First-principles data

Crystal	Symmetry	Case	experiment	Method	Remark	Result
HfNbO4	Pc	-	-	rSCAN	doubtful: it includes the strain energy of another functional's geometry	formation energy per atom -3.29 eV per atom
Pb2TiSnO6	Pmm2	-	-	DFT-LDA	-	volume per atom 12.7 Å³ per atom
Pt2Ge	P63/mmc	in the Co2Ge lattice	-	DFT-LDA	-	calculated VBM–CBM gap 0.00 eV
In3Ga2Sb5	Cm	uniaxial [100] strain of +2.4%	-	mBJ	-	calculated lowest direct bandgap 0.221 eV
Pb2ZrTiO6	R3m	-	-	DFT (PBEsol)	-	formation energy per atom -2.45 eV per atom
IrCu2Al6	P2/m	-	-	PET-OMAD-S (machine-learned potential)	-	volume per atom 16.2 Å³ per atom
TiWO5	Amm2	-0.75% biaxial strain in the (100) plane	-	DFT-LDA	-	mean density of states in a window of roughly ±0.2 eV centred on EF 0.095 states/eV per atom; energy difference ΔE with respect to the unstrained lattice 2.486 meV/atom; mean in-plane normal stress in the tension-positive convention -4.250 GPa
niobium carbide (NbC)	Fm-3m	in the HfC lattice	unstrained NbC (NaCl type, Fm-3m): Debye temperature 740 K (from elastic constants); unstrained NbC (cubic, Fm-3m): Poisson's ratio 0.22 (293 K); unstrained NbC (rock salt, Fm-3m): C44 150 GPa (single crystal)	DFT (PBE)	-	single-crystal elastic constant C44 150.5 GPa; ν (Hill average) 0.185; longitudinal wave velocity of the polycrystalline aggregate 7.642 km/s; isotropic aggregate VS 4.751 km/s; Debye temperature (elastic) 672.1 K
LiAgCl2	R-3m	-2% uniaxial strain along [0001]	-	r²SCAN+rVV10	-	calculated lowest direct bandgap 3.574 eV
AgIn	P4/mmm	+3.6% biaxial (001) strain at constant perpendicular cell length	-	DFT (PBE)	-	lowest ω_opt(Γ) (< 0 if imaginary) 64.22 1/cm
In3Ga2Al3P8	Cm	-	-	DFT (PBEsol)	-	calculated VBM–CBM gap 1.30 eV
Sn4S5Se3	Cm	-4.5% biaxial (100) strain at constant perpendicular cell length	-	DFT (PBEsol)	-	energy difference ΔE with respect to the unstrained lattice 32.70 meV/atom; mean in-plane normal stress in the tension-positive convention -5.228 GPa
CdGeAs4O2	P-6m2	-	-	DFT (PBEsol)	-	mean density of states in a window of roughly ±0.2 eV centred on EF 0.387 states/eV per atom
Y2MnFeO6	Fm-3m	-	-	DFT (PBE)	-	volume per atom 11.1 Å³ per atom
Zn7S4Se3	R3m	R3m ordering, 14% unlike pairs	-	DFT (PBE)	-	ρ 4.514 g cm⁻³; mean distance to the closest neighbouring atom 2.393 Å; lattice parameter a 3.939 Å; lattice parameter c 67.60 Å
In4GaN5	R-3m	-	-	MACE-MPA-0 (machine-learned potential)	without LO-TO splitting	highest-frequency Γ mode without LO–TO splitting 508 1/cm
silicon carbide (SiC)	P-6m2	-	SiC (phase not stated): formation enthalpy -15 kcal/mol (298 K)	DFT (PBE)	-	formation energy per atom 1.03 eV per atom
cadmium indate (CdIn2O4)	Imma	-	-	HSE06 hybrid DFT	-	calculated VBM–CBM gap 1.63 eV
WMoS2Te2	P-6m2	+1.6% biaxial strain in the (10-10) plane, other dimensions held	-	HSE06 hybrid DFT	doubtful: the step to a band edge, which was taken from another method's bands, may not hold here	calculated VBM–CBM gap 0.00 eV
Ge11Sn	P3m1	-	-	GFN1-xTB (tight binding)	-	bulk modulus B 68 GPa
BiAlO3	R3m	-	-	r2SCAN meta-GGA	-	hole effective mass (harmonic mean over directions) 1.389 m₀
Ba3Y2S6	I4/mmm	-	-	DFT (PBEsol)	-	average electron effective mass 0.98 m₀
AgInSTe	Cc	P1 ordering, 67% unlike pairs	-	MACE-MPA-0+D3(BJ) (machine-learned potential)	-	energy per atom referenced to the I212121 atomic arrangement -10.52 meV/atom
TaW5	P2/m	-	-	PW91	-	mean density of states in a window of roughly ±0.2 eV centred on EF 0.373 states/eV per atom
Fe7Co4Ni3	P4mm	-	-	MACE-MPA-0 (machine-learned potential)	-	formation energy per atom 0.00 eV per atom
HfNi2Si2	I4/mmm	at 6 GPa	-	DFT (PBE)	-	lattice parameter a 3.707 Å; lattice parameter c 9.617 Å; ρ 8.849 g cm⁻³; mean distance to the closest neighbouring atom 2.367 Å; minimum distance from Ni to its nearest neighbors 2.244 Å; maximum first-shell bond length around nickel 2.244 Å
Hf3TiNb2N6	C2/m	uniaxial [001] strain of +1.5%	-	DFT (PBE)	-	mean density of states in a window of roughly ±0.4 eV centred on EF 0.371 states/eV per atom; energy difference ΔE with respect to the unstrained lattice 2.591 meV/atom; uniaxial stress (tension positive) 5.044 GPa
SnZnO2	Cmc21	-	-	r²SCAN+rVV10	-	average electron effective mass 0.24 m₀
IrPtAl2	P4/mmm	ε_biax = +2% in the (001) plane	-	WC	-	calculated VBM–CBM gap 0.00 eV
CuMg	Pm-3m	+2.25% shear strain between [001] and [110]	-	DFT (PBEsol)	-	mean density of states in a window of roughly ±0.2 eV centred on EF 0.290 states/eV per atom; mean Fermi velocity ⟨vF⟩ 11.57 10⁵ m/s; energy difference ΔE with respect to the unstrained lattice 1.452 meV/atom; tangential stress 1.447 GPa
LiBiO3	R-3c	-3% biaxial strain in the (0001) plane	-	SevenNet-l3i5 (machine-learned potential)	-	energy difference ΔE with respect to the unstrained lattice 13.25 meV/atom; mean in-plane normal stress in the tension-positive convention -5.790 GPa
Co3Zn2O8	P63mc	ε_biax = +1% in the (0001) plane	-	r2SCAN meta-GGA	-	largest atomic spin magnetic moment 0.694 Bohr magnetons; energy difference ΔE with respect to the unstrained lattice 2.067 meV/atom; mean in-plane normal stress in the tension-positive convention 3.424 GPa